First-principles data

SevenNet-0 (machine-learned potential) run on monoclinic AlGaO3 finished: volume = 10.4 Å³/atom
PBEsol run on Bi2In2Ni3 (No. 12) finished: density of states within about 0.2 eV of the Fermi level = 0.526 states/eV per atom
MACE-MPA-0 (machine-learned potential) run on InPbAl4 (P2/m) finished: volume = 21.6 Å³/atom
RPBE run on Ga3P2As (Imm2), (010) surface, 17.8 Å film finished: surface energy = 0.62 J/m2
mBJ run on Al5P2As3 (R3m) finished: theoretical widest gap near the Fermi level = 2.108 eV, theoretical gap between filled and empty levels = 2.108 eV
PBEsol run on (0 0 1) monoclinic zinc tungsten oxide surface, slab thickness = 4.9 Å finished: theoretical band gap = 3.88 eV
PBE run on Sn2CaBaO6 (No. 225) finished: electron effective mass = 0.17 m_e
r2SCAN run on NbSe2 (P63/mmc), sheet, 2 layers finished: density of states within about 0.2 eV of the Fermi level = 0.831 states/eV per atom
PBE run on (0 1 0) Nb2AsP surface (No. 44), slab thickness = 5.1 Å finished: surface energy = 2.49 J/m2
PBEsol run on GeSiO4 (No. 20), In-on-Si substitution (InSi), 1 in every 4 substituted finished: net spin moment of the cell = 1 μB, largest spin moment on one atom = 0.156 μB
PBEsol run on (1 1 0) TiHfSi4 surface (No. 22), slab thickness = 6.3 Å finished: density of states within about 0.2 eV of the Fermi level = 0.532 states/eV per atom
PBE run on Sn3HfO8 (No. 5) finished: volume = 25.6 Å³/atom